Computed values

GGA-PBEsol run on tetragonal silver aluminum telluride (P-4m2, no. 115) finished: elastic constant C13 = 43.10 GPa, elastic constant C33 = 66.64 GPa, elastic constant C44 = 21.55 GPa, Poisson's ratio (Hill average) = 0.353, longitudinal speed of sound in a polycrystal = 3.650 km/s, transverse speed of sound in a polycrystal = 1.738 km/s
GGA-PBEsol run on hexagonal Cd1 Cu1 Zr1 (P-6m2, no. 187) finished: elastic constant C13 = 67.47 GPa, elastic constant C33 = 170.9 GPa, elastic constant C44 = 30.03 GPa, Drude plasma energy (mean over directions) = 4.473 eV, Drude plasma energy (in the basal plane) = 2.548 eV, Drude plasma energy (along c) = 6.858 eV
GGA-PBEsol run on RuRh2Ag (P3m1) finished: elastic constant C13 = 154.5 GPa, elastic constant C33 = 357.9 GPa, elastic constant C44 = 52.95 GPa, Poisson's ratio (Hill average) = 0.340, longitudinal speed of sound in a polycrystal = 5.363 km/s, transverse speed of sound in a polycrystal = 2.643 km/s
GGA-PBEsol run on Rb2K2CdSb2 (R-3m) finished: elastic constant C13 = 5.25 GPa, elastic constant C33 = 30.51 GPa, elastic constant C44 = 3.41 GPa, Poisson's ratio (Hill average) = 0.293, longitudinal speed of sound in a polycrystal = 2.542 km/s, transverse speed of sound in a polycrystal = 1.376 km/s
GGA-PBEsol run on rhombohedral silver bismuth telluride (R-3m, no. 166) finished: elastic constant C13 = 49.21 GPa, elastic constant C33 = 74.65 GPa, elastic constant C44 = 27.11 GPa, Poisson's ratio (Hill average) = 0.343, longitudinal speed of sound in a polycrystal = 3.207 km/s, transverse speed of sound in a polycrystal = 1.569 km/s
r²SCAN run on tetragonal Al2 C1 S1 (P-4m2, no. 115) finished: elastic constant C13 = 83.13 GPa, elastic constant C33 = 201.3 GPa, elastic constant C44 = 92.36 GPa, Poisson's ratio (Hill average) = 0.246, longitudinal speed of sound in a polycrystal = 9.118 km/s, transverse speed of sound in a polycrystal = 5.289 km/s
HISS run on tetragonal Be1 Ge1 Hg1 Te4 (I-4, no. 82) finished: elastic constant C13 = 29.95 GPa, elastic constant C33 = 60.73 GPa, elastic constant C44 = 30.89 GPa, Poisson's ratio (Hill average) = 0.249, longitudinal speed of sound in a polycrystal = 3.299 km/s, transverse speed of sound in a polycrystal = 1.906 km/s
rev-vdW-DF2 run on trigonal Al1 P1 S1 Si1 (P3m1, no. 156) finished: elastic constant C13 = 12.17 GPa, elastic constant C33 = 31.35 GPa, elastic constant C44 = 8.38 GPa, Poisson's ratio (Hill average) = 0.244
GGA-PBEsol run on tetragonal Nb2 V1 Zn1 (P4/mmm, no. 123) finished: elastic constant C13 = 140.6 GPa, elastic constant C33 = 204.2 GPa, elastic constant C44 = 38.09 GPa, Poisson's ratio (Hill average) = 0.386, longitudinal speed of sound in a polycrystal = 5.304 km/s, transverse speed of sound in a polycrystal = 2.286 km/s
GGA-PBEsol run on NbVMo2 (P4/mmm) finished: elastic constant C13 = 152.6 GPa, elastic constant C33 = 398.6 GPa, elastic constant C44 = 59.62 GPa, Poisson's ratio (Hill average) = 0.345, longitudinal speed of sound in a polycrystal = 6.131 km/s, transverse speed of sound in a polycrystal = 2.986 km/s
DFT-LDA run on trigonal I2 S1 Sr2 (P-3m1, no. 164) finished: elastic constant C13 = 13.07 GPa, elastic constant C33 = 30.30 GPa, elastic constant C44 = 7.74 GPa, Poisson's ratio (Hill average) = 0.285
HISS+SOC run on NaAg4Cl5 (I4/mmm) finished: elastic constant C13 = 32.11 GPa, elastic constant C33 = 61.12 GPa, elastic constant C44 = 9.25 GPa, Poisson's ratio (Hill average) = 0.378, longitudinal speed of sound in a polycrystal = 3.414 km/s, transverse speed of sound in a polycrystal = 1.514 km/s
GGA-PBEsol run on trigonal Cd2 Mg1 Se4 Zn1 (P3m1, no. 156) finished: elastic constant C13 = 37.12 GPa, elastic constant C33 = 89.91 GPa, elastic constant C44 = 14.05 GPa, Poisson's ratio (Hill average) = 0.357, longitudinal speed of sound in a polycrystal = 3.865 km/s, transverse speed of sound in a polycrystal = 1.820 km/s
GGA-PBEsol run on NbRu2Cu (P4/mmm) finished: elastic constant C13 = 226.0 GPa, elastic constant C33 = 332.2 GPa, elastic constant C44 = 153.9 GPa, Poisson's ratio (Hill average) = 0.313, longitudinal speed of sound in a polycrystal = 6.125 km/s, transverse speed of sound in a polycrystal = 3.195 km/s
GGA-PBEsol run on trigonal Hg1 S4 Se2 Zn5 (P3m1, no. 156) finished: elastic constant C13 = 44.31 GPa, elastic constant C33 = 130.8 GPa, elastic constant C44 = 24.35 GPa, Poisson's ratio (Hill average) = 0.322, longitudinal speed of sound in a polycrystal = 4.488 km/s, transverse speed of sound in a polycrystal = 2.299 km/s
DFT-LDA run on hexagonal H1 La1 S1 (P-6m2, no. 187) finished: elastic constant C13 = 41.28 GPa, elastic constant C33 = 174.8 GPa, elastic constant C44 = 50.97 GPa, Poisson's ratio (Hill average) = 0.244, longitudinal speed of sound in a polycrystal = 5.517 km/s, transverse speed of sound in a polycrystal = 3.212 km/s
GGA-PBEsol run on rhombohedral Cd1 S2 Se2 Zn3 (R3m, no. 160) finished: elastic constant C13 = 41.63 GPa, elastic constant C33 = 127.1 GPa, elastic constant C44 = 21.15 GPa, Poisson's ratio (Hill average) = 0.327, longitudinal speed of sound in a polycrystal = 4.460 km/s, transverse speed of sound in a polycrystal = 2.262 km/s
HSE run on MgAg2Cu (I4/mmm) finished: elastic constant C13 = 74.76 GPa, elastic constant C33 = 90.81 GPa, elastic constant C44 = 51.38 GPa, Poisson's ratio (Hill average) = 0.346, longitudinal speed of sound in a polycrystal = 3.938 km/s, transverse speed of sound in a polycrystal = 1.909 km/s
GAM run on tetragonal Ba4 Bi1 Br1 Te2 (I4/mmm, no. 139) finished: elastic constant C13 = 8.96 GPa, elastic constant C33 = 42.25 GPa, elastic constant C44 = 10.23 GPa, Poisson's ratio (Hill average) = 0.247, longitudinal speed of sound in a polycrystal = 2.880 km/s, transverse speed of sound in a polycrystal = 1.670 km/s
HSE run on tetragonal Ga1 Ir2 Ni1 (P4/mmm, no. 123) finished: elastic constant C13 = 253.7 GPa, elastic constant C33 = 325.1 GPa, elastic constant C44 = 182.6 GPa, Poisson's ratio (Hill average) = 0.337, longitudinal speed of sound in a polycrystal = 5.025 km/s, transverse speed of sound in a polycrystal = 2.491 km/s
GGA-PBEsol run on CaMg2S3 (P-3m1) finished: elastic constant C13 = 42.12 GPa, elastic constant C33 = 133.8 GPa, elastic constant C44 = 50.07 GPa, Poisson's ratio (Hill average) = 0.231, longitudinal speed of sound in a polycrystal = 7.072 km/s, transverse speed of sound in a polycrystal = 4.181 km/s
HSE run on hexagonal Au2 Ta1 (P6/mmm, no. 191) finished: elastic constant C13 = 102.5 GPa, elastic constant C33 = 440.3 GPa, elastic constant C44 = 37.96 GPa, Poisson's ratio (Hill average) = 0.348, longitudinal speed of sound in a polycrystal = 4.010 km/s, transverse speed of sound in a polycrystal = 1.936 km/s
GGA-PBEsol run on AlAgSeS (P3m1) finished: elastic constant C13 = 53.55 GPa, elastic constant C33 = 175.7 GPa, elastic constant C44 = 18.55 GPa, Poisson's ratio (Hill average) = 0.341, longitudinal speed of sound in a polycrystal = 4.711 km/s, transverse speed of sound in a polycrystal = 2.314 km/s
HISS run on NaInSnF6 (P312) finished: elastic constant C13 = 14.28 GPa, elastic constant C33 = 22.77 GPa, elastic constant C44 = 7.22 GPa, Poisson's ratio (Hill average) = 0.345, longitudinal speed of sound in a polycrystal = 2.933 km/s, transverse speed of sound in a polycrystal = 1.425 km/s